Calculated properties

formula & system & method & remark & segregation energy from the film's middle (negative if favorable) [eV per Sm] \\
\hline
polar o-phase (Pca21) Hf0.5Zr0.5O2 (001) film with 6 layers of metal ions and vacuum on both sides & c polar axis, Hf and Zr ordered in alternate planes, 1×2 lateral cell, 2 pairs of OH⁻ (positive face) and H⁺ (negative face), 2 Sm at Hf sites plus 1 O vacancy per 53 Å² cell, dopants in the surface cation layer of the negative face & PBEsol on r²SCAN+rVV10 geometries & the same calculation in r2SCAN+rVV10 missed its lab check; includes a lasting rearrangement of the host; the doped film is only metastable with the dopants in the middle; includes a rearrangement of a face with the dopants in the middle & -0.400 \\